One N2 molecule in phosphosilicate glass (PSG) with P:Si = 1:8 (Si₃₂P₄O₇₄ model) (most stable location in one simulation box, center-to-nearest-atom distance in undisturbed glass: 2.73 Å, shortest contact: N···O 2.74 Å) was studied in r²SCAN+rVV10 (remark: not checked against measurements; the glass is a bond-switching model), where its energy of solution from the gas phase (negative if energetically favourable) equals -0.21 eV and its zero-point energy correction to the solution energy equals 0.04 eV. Within harmonic transition-state theory on optB88-vdW//rev-vdW-DF2, the reaction Ti(CH3NCH2)(N(CH3)2)Cl2* → Ti(N(CH3)2)Cl2* + CH3NCH2* on Si-terminated C54-TiSi2(111) (remark: the same calculation in rev-vdW-DF2 missed its lab check on barriers; only an estimate, as no saddle converged) is found to have a log10 kf(200 °C) in s⁻¹ of 5.5, a log10 kf(300 °C) in s⁻¹ of 6.9, a log10 kf(400 °C) in s⁻¹ of 7.9 and a log10 of the site-normalized backward rate constant in s⁻¹ at unit coverages, 300 °C of 2.1. An O atom (bonded to 2 In and 2 Zn; 3.57 Å from the defect) at an O vacancy (charge 0; the missing O was bonded to 2 In and 1 Zn; nearest metals In at 1.3 Å, In at 2.2 Å, Zn at 2.8 Å, Ga at 3.2 Å and In at 3.5 Å) in amorphous In-Ga-Zn oxide (In:Ga:Zn = 3:1:1) was studied in DFT (r2SCAN) (remark: not checked against measurements; a learned potential made the glass; includes a lasting rearrangement of the glass; with the core hole its sign may differ), where its initial-state chemical shift of the O 1s binding energy from its mean in the defect-free film equals 0.02 eV and its initial-state O 1s core-level shift (CLS) from the same atom's binding energy in the pristine structure equals 0.01 eV. Within DD-RSH-CAM, substitutional Ir on the Mo site in 2H-moly disulfide (P6₃/mmc) is found to have a ZPL position for hole capture by a center of charge -1 of 0.79 eV, a reorganization energy for hole capture by the q = -1 defect of 0.20 eV, a mean phonon energy ħω for hole capture at q = -1 of 19 meV, a classical hole capture barrier (q = -1) of 0.44 eV, a vertical emission energy for radiative hole capture by the -1 state of 0.59 eV and a FWHM at room temperature of the luminescence from hole capture by a centre of charge -1 of 0.25 eV. Within ωB97X-D3(BJ), gaseous AlBr3(NCMe) (name: (acetonitrile)tribromoaluminium) is found to have a zero point energy (ZPE) of 1.400 eV. Within HISS, a Si dangling bond (backed by two N and one O) with B in place of the Si near the interface of Si4O5N2 on Si(001) (d_int = 4.1 Å (in a-Si₄O₅N₂, from interface #1)) (remark: one site in one model; not checked against measurements) is found to have a passivation reaction energy (negative if exothermic) exchanging atoms with α-rhombohedral B and Si (Fermi level at mid-gap of Si) of -0.83 eV. A Zn atom (bonded to 4 O; 3.81 Å from the defect) at an O vacancy holding one H (charge +1; as H on metal; the missing O was bonded to 1 Ga and 3 Zn; nearest metals Zn at 1.5 Å, Zn at 2.1 Å, Zn at 2.1 Å, Ga at 2.4 Å and Zn at 3.4 Å) in amorphous Ga-Zn mixed oxide with a molar Ga-to-Zn ratio of 1:5 was studied in DFT (r2SCAN) (remark: not checked against measurements; a learned potential made the glass; without the cell's charged background, about 0.2 eV higher per unit of positive charge; with the core hole its sign may differ), where its initial-state chemical shift of the Zn 1s binding energy from its mean in the defect-free film equals -0.22 eV and its initial-state Zn 1s core-level shift (CLS) from the same atom's binding energy in the pristine structure equals 0.03 eV. Within HSE06 on r²SCAN geometries, interstitial H (charge 0; as H on metal; nearest metals Zn at 1.9 Å, Ga at 2.7 Å, Ga at 3.0 Å, Ga at 3.2 Å and Zn at 3.4 Å) in amorphous In-Ga-Zn oxide (In:Ga:Zn = 1:2:1) (remark: not checked against measurements; a learned potential made the glass; the structure isn't a minimum in HSE06; this form is never the stable one in HSE06) is found to have an rms width of the whole ESR spectrum from In, Ga and H hyperfine coupling of 21.4 mT, an rms width of the whole ESR spectrum from In, Ga and H hyperfine coupling with the dominant nucleus omitted of 1.8 mT and a PR_spin (fraction of cell, ≈170 atoms) of 0.016. the reactant complex for CH₃C(O)OH + cyclo[OSiH₂OSiH₂OSiH₂] → CH₃C(O)OSiH₂OSiH₂OSiH₂OH in the gas phase (singlet; second reactant: a molecular model of a siloxane ring of three Si; surface modeled: silica) was studied in PW6B95-D3(BJ)//ωB97X-D3(BJ) (remark: not checked against measurements), where its ΔH(298 K) relative to separated reactants equals -29.5 kJ mol⁻¹. Within transition-state theory on RPBE//r²SCAN+rVV10, the etch step (*Si)SiF3 → *SiF + SiF2(g) (SiF2 leaving; once the site has reacted with 2 F2) on Si(100)-(2×1) passivated with one F per dimer atom (two per dimer) (1.18 nm² supercell) (remark: r2SCAN+rVV10 missed its lab check on barriers; the products lie above the transition state) is found to have a log10 of the rate coefficient for barrier crossing in s⁻¹ at 25 °C of -18.5, a log10 of the rate coefficient for barrier crossing in s⁻¹ at 250 °C of -4.9 and a log10 of the rate coefficient for barrier crossing in s⁻¹ at 600 °C of 2.3. vapor-phase SiCl₂ insertion into a bond of ZnCl₂ producing Zn(SiCl₃)Cl was studied in ωB97X-D3(BJ), where its length of the reacting Zn–Cl bond in the first reactant equals 2.08 Å, its Mayer bond order of the reacting Zn-Cl bond in the first reactant equals 1.10 and its Hirshfeld partial charge on the Zn atom of the first reactant equals 0.56 e. gaseous Ni(CO)2(PF3) (name: dicarbonyl(trifluorophosphine)nickel) was studied in ωB97M-V//ωB97X-D3(BJ) (remark: not checked against measurements), where its EA_v equals 0.90 eV, its adiabatic electron affinity (AEA) equals 1.17 eV and its negative-ion vertical detachment energy equals 1.40 eV. Within DFT (r2SCAN), an O atom (neighbours Ga at 1.85 Å (which has 4 O), Ga at 1.85 Å (4 O), In at 2.21 Å (5 O); 3.04 Å from the defect) at an O vacancy (charge +1; the missing O was bonded to 1 In and 3 Zn; nearest metals Zn at 1.9 Å, Zn at 2.1 Å, In at 2.1 Å, Zn at 2.5 Å and Ga at 3.3 Å) in glassy InGaZnO₄ (remark: a learned potential made the glass; it may ionize in a larger cell; this form is never the stable one in HSE06) is found to have a Ns↑ − Ns↓ in the atom's PAW sphere of 0.004 electrons and a spin-up minus spin-down p occupancy of the atom's PAW sphere of 0.033 electrons. a single Ge dopant replacing a host atom 1.5 Å under the W(100) surface was studied in BEEF-vdW on rescaled rev-vdW-DF2 geometries (remark: the same calculation in rev-vdW-DF2 missed its lab check on pure metals), where its formation energy of substitutional Ge on the W site (referenced to the elemental solids) equals 1.21 eV and its E_seg (vs. equivalent site 4.6 Å deep, negative when this site is preferred) equals -0.37 eV. the removal of one fluorine atom from an isolated BF₂(NH₂) molecule to leave BF(NH₂) was studied in B2GP-PLYP-D3(BJ)//ωB97X-D3(BJ) (remark: not checked against measurements), where its bond cleavage energy at 0 K equals 7.25 eV. the gas-phase reaction Pt(CH3)3Cp → Pt(CH3)Cp + C2H6 was studied in RPBE//PBE0-D3(BJ) (remark: not checked against measurements; a ground state's spin is unsure), where its enthalpy of reaction at 298 K equals 34.0 kJ mol⁻¹.